{"compound": "SiO2 on Si(001) (model 2)", "system": "Si dangling bond (backed by three Si, a centre of the Pb family) near the interface, 1.1 Å into the Si from interface 1, total charge 0, reaction: Si-H → H in one of that atom's back bonds", "method": "HSE", "remark": "one path at one site in one model; this method missed its lab check", "activation barrier in the forward direction [eV]": 1.69, "reverse reaction barrier [eV]": 0.22, "reaction energy [eV]": 1.47}
{"compound": "a Si dangling bond (backed by three C) near the interface of SiO2 on 4H-SiC(11-20)", "system": "0.8 Å into the 4H-SiC from interface 1, total charge 0, reaction: Si• + H2 → Si-H + H", "method": "r²SCAN+rVV10", "remark": "one path at one site in one model; the same calculation in HSE06 missed its lab check", "activation barrier in the forward direction [eV]": 0.66}